Calculated properties

formula	space group	system	method	remark	result
C$_{10}$H$_{8}$CoN$_{2}$S$_{2}$	#15	-	r2SCAN+rVV10	-	interlayer spacing in the crystal 4.84 angstrom; distance of closest approach between atoms of different layers 2.48 angstrom
BaSrCu2Se2F2	P4mm	N on Se's site, site 1a at 0 0 0.5, in the growth that favours it most	r2SCAN with HSE06 band edges	-	formation energy ΔE$_{f}$ with the Fermi level at the center of the bandgap 3.76 eV
(110) InCu$_{2}$La$_{2}$ surface	#127	top layer a half layer of In, then La	r2SCAN meta-GGA	-	In surface-atom displacement along the outward normal, referenced to the slab center -0.33 angstrom
Ga$_{2}$Si$_{2}$O$_{7}$	#14	H$_{i}$	HSE06 hybrid DFT	-	transition level (1+/1-) above E$_{v}$ 4.80 eV; transition level (1+/1-) below E$_{c}$ 1.03 eV
15R-silicon carbide	-	Al$_{C}$, crystallographic site 3a located at 0, 0, 0.05	r2SCAN with HSE06 band edges	-	triple donor level (3+/2+) above E$_{v}$ 0.57 eV; triple donor level (3+/2+) below E$_{c}$ 2.29 eV; double donor level (2+/1+) above E$_{v}$ 0.92 eV; double donor level (2+/1+) below E$_{c}$ 1.94 eV
LiAlSi2O6	C2/c	Si on Al's site, in the growth that favours it most	r2SCAN with HSE06 band edges	-	formation energy (charge +1, Fermi level at VBM) -3.12 eV; formation energy (charge 0, Fermi level at VBM) 3.30 eV; formation energy (charge -1, Fermi level at VBM) 9.22 eV
Ru9Zn7Sb8	Fm-3m	dilute Sn solute	r2SCAN meta-GGA	it replaces Sb	dissolution energy at saturation 0.32 eV; misfit volume ΔV 0.9 Å³ per solute atom
(001) HfAgYS$_{4}$ surface	#74	top layer Hf$_{2}$S$_{4}$, then Ag, from the bulk band edges	r2SCAN meta-GGA	-	electron affinity χ 4.82 eV
(100) Cd$_{3}$Hg$_{2}$SeS$_{4}$ surface	#119	top layer Cd3Hg2SeS4, then Cd3Hg2SeS4, from the bulk band edges	r2SCAN+rVV10	-	electron affinity χ 5.37 eV
CuLiCO$_{3}$	#14	Zn$_{Cu}$, under the most favorable growth conditions for the defect	r2SCAN with HSE06 band edges	-	formation energy ΔE$_{f}$ with the Fermi level at the center of the bandgap 2.29 eV
AgPtO2	P2/m	O vacancy, site 2m at 0.27 0 0.37	r2SCAN with HSE06 band edges	-	PL band width W(300 K) for hole capture by the -1 state 0.28 eV
ZrCo2Si2	I4/mmm	(101) surface, ending in half a plane of Zr over Co	r2SCAN meta-GGA	-	directionally averaged tensile surface stress 0.4 N/m
FeAuF6	R-3	(11-20) surface, ending in F over F and F	r2SCAN+U	-	specific surface energy 0.29 J/m²
GdDyO3	Ia-3	random alloy	r2SCAN meta-GGA	-	mean absolute spin magnetic moment in Gd atomic spheres with the Dy 4f moments omitted 6.85 μB
(100) C$_{9}$H$_{6}$CoN$_{6}$O$_{2}$ surface	#12	top layer N, then N, from the bulk band edges	HSE06 hybrid DFT	-	electron affinity χ 3.14 eV
alpha-VIr	Cmmm	Ir and V on each other's sites, charge: 0	r2SCAN meta-GGA	-	E$_{f}$ (close antisite pair) 1.92 eV